First-principles data

orthorhombic BaAg₂VS₄ (barium silver vanadium sulfide) (I222), (010) surface, film thickness 10.5 Å
functional: HSE
remark: doubtful: it includes the strain energy of another functional's geometry
γ_surf: 0.17 J/m²

Ag2In (P-6m2), Zn substituting for In (site 1 of 3), 1 in 16
functional: r2SCAN+SOC
remark: doubtful
electronic density of states near the Fermi level (within about 0.4 eV): 0.244 states/eV per atom

tetragonal MoRu₂Al intermetallic (P4/mmm), (110) surface, film thickness 8.4 Å
functional: r2SCAN+SOC
remark: doubtful: it includes the strain energy of another functional's geometry
γ_surf: 2.66 J/m²

tetragonal Mg₂NiAg intermetallic (P4/mmm), (110) surface, film thickness 6.5 Å
functional: LDA
remark: doubtful: it includes the strain energy of another functional's geometry
γ_surf: 1.23 J/m²

triclinic La₄CoNi₃O₁₀ (lanthanum cobalt nickel oxide) (P1̄)
functional: HSE
mean atomic volume: 12.8 Å^3/atom

Ti2MnTe6 (P-3m1), neutral Mn-on-Ti antisite, 36-atom cell
functional: rVV10
electronic density of states near the Fermi level (within about 0.4 eV): 0.620 states/eV per atom
spin polarization P close to the Fermi level: -1.21 %
total spin magnetic moment of the cell: 14.53 μB
largest local spin magnetic moment μ_spin: 3.212 μB

rhombohedral BaZn₂Al intermetallic (R3m), (112̄0) surface, film thickness 4.3 Å
functional: r²SCAN
WF: 3.21 eV

K2PbZrTe4 (P2/m), Ti substituting for Zr, 1 in 4
functional: MS-PBEl
remark: doubtful: it includes the strain energy of another functional's geometry
energy of substitution: 1.04 eV

hexagonal La₃AuAl₃Si₂ (lanthanum gold aluminum silicide) (P6̄2m), (101̄0) surface, film thickness 12.5 Å
functional: r2SCAN+SOC
electronic density of states near the Fermi level (within about 0.2 eV): 0.377 states/eV per atom

rhombohedral ordered Sc₀.₆Al₀.₄N (R3̄m), point defect S_N (site 3 of 3), on 1 of 20 sublattice sites
functional: SevenNet-l3i5+D3(BJ) (machine-learned potential)
energy of substitution: 1.46 eV

Yb2Pd3Ir (R-3m)
functional: optB88-vdW
electronic density of states near the Fermi level (within about 0.4 eV): 0.509 states/eV per atom

trigonal Rb₂KNb₃O₉ (rubidium potassium niobium oxide) (P3m1)
functional: GGA-PBEsol
incompressibility: 113 GPa

monoclinic ordered ZnZr₀.₅Ti₀.₅SnO₅ (Cm)
functional: HSE
average nearest-neighbor distance around Ti (CN = 6): 1.991 Å
average nearest-neighbor distance around Sn (CN = 6): 2.062 Å

InGaF6 (R-3), (11-20) surface, 7.8 Å film
functional: GAM
remark: doubtful: it includes the strain energy of another functional's geometry
γ_surf: 0.71 J/m²

δ-AuSn
functional: LDA
electronic density of states near the Fermi level (within about 0.4 eV): 0.340 states/eV per atom

tetragonal Hf₂TiInC (hafnium titanium indium carbide) (P4/mmm)
functional: r²SCAN
a: 4.504 Å
cell parameter along the c axis: 4.244 Å

cubic gold (Im3̄m), (311) surface, film thickness 12.2 Å
functional: LDA
WF: 5.64 eV
lab value: Au (Fm-3m): work function 5.1 eV (approximate)

orthorhombic LaSc₂Ga₄ intermetallic (Immm)
functional: HSE
calculated bandgap energy: 0.00 eV

tetragonal Sr₂AuSb (strontium gold antimonide) (P4/mmm), point defect Auᵢ×, relative to the pure elements, supercell of 32 atoms
functional: r2SCAN+SOC
remark: doubtful: it includes the strain energy of another functional's geometry
E_f: -0.15 eV

monoclinic Tl₂Pb₂Se₃ (thallium lead selenide) (C2/m), (110) surface, film thickness 4.1 Å
functional: HSE
calculated bandgap energy: 1.84 eV

MgHg3S3Se (R3m), (11-20) surface, 10.4 Å film
functional: WC
calculated bandgap energy: 1.06 eV

trigonal Pt₇Ag₂ intermetallic (P3̄1m), (0001) surface, film thickness 13.8 Å
functional: r²SCAN
mean nearest-neighbour distance: 2.758 Å
film thickness t from the outermost nuclear positions: 11.62 Å
shortest interatomic distance d_min: 2.720 Å

MgGaAs (C2), (001) surface, 15.0 Å film
functional: r2SCAN+D3(BJ)-ATM
remark: doubtful: the cell's symmetry or starting geometry may have kept it from a lower structure
valence band maximum below the vacuum level: 3.36 eV

tetragonal ordered AgAl₀.₅Ga₀.₅S₂ (I4̄)
functional: GGA-PBEsol
orientationally averaged electronic relative permittivity εr,∞: 6.722
static refractive index n(0) averaged over directions: 2.593